Calculated properties

Sb₃ScTe₆ (#166), antisite tellurium on the antimony sublattice, at the allowed chemical potentials that minimize its formation energy; r2SCAN+rVV10 with HSE06 band edges; E_f(q = +1, E_F = E_VBM) 0.13 eV; E_f(q = 0, E_F = E_VBM) 0.97 eV; E_f(q = -1, E_F = E_VBM) 1.27 eV
BaLaSi2 (Cmcm), (021) surface, ending in La over Si; DFT (r2SCAN); specific surface energy 0.6 J/m²
Mg₃O₂₀Ti₉ (#1), migration of the magnesium vacancy, ion charge: 2, path: the easiest; r2SCAN+U on a learned potential's paths; activation barrier for hopping 1.30 eV
Mg2Al2Se5 (P-3m1), Al on Mg's site, in the growth that favours it most; r2SCAN+rVV10 with HSE06 band edges (remark: further charges may be stable); formation energy with the Fermi level at midgap -0.30 eV
CdMg₂S₃(100) (#43), terminated by CdMg2S3 over CdMg2S3, from the bulk band edges; DFT (r2SCAN); EA 3.6 eV
Bi₃In₅S₁₂ (#12), sulfur self-interstitial, at the allowed chemical potentials that minimize its formation energy; r2SCAN with HSE06 band edges (remark: further charges may be stable); E_f(q = -2, E_F = E_VBM) 5.36 eV
CuSmSn(101̄0) (#186), terminated by CuSn over 2 Sm; DFT (r2SCAN); specific surface energy 1.5 J/m²
ErCuSn (P63/mmc), (21-30) surface, ending in Cu (out of CuSn) over Sn (out of CuSn) and 2 Er; DFT (r2SCAN); scalar surface stress ½ Tr f (positive if tensile) 0.4 N/m
Li4LaAg5 (P4/mmm), neutral Li vacancy, site 2g at 0 0 0.23, Li-rich; DFT (r2SCAN) (remark: Another defect let the crystal relax to a form that is 5 meV per atom lower, so the crystal may be unstable, though in a metal so small a gain may come from the sampling of k-points); defect formation enthalpy ΔH_f 1.1 eV
SiSe2 (I-42d), Se vacancy; r2SCAN+rVV10 with HSE06 band edges; zero-phonon line (ZPL) for hole capture at q = -1 2.35 eV; d_FC (hole capture, initial charge state -1) 0.57 eV; average phonon energy for hole capture in charge state -1 22 meV; Huang–Rhys factor (lower bound) for hole capture in the -1 charge state 26.1; classical barrier for nonradiative hole capture in charge state -1 1.39 eV; peak photon energy emitted if hole capture by the -1 charge state is radiative 1.78 eV
BaCoF₅(001) (#19), terminated by 2 F over BaF; r2SCAN+U; specific surface energy 0.4 J/m²
Ag₂In₂Se₃Te(110) (#5), terminated by Se over In, from the bulk band edges; r2SCAN+rVV10; EA 5.2 eV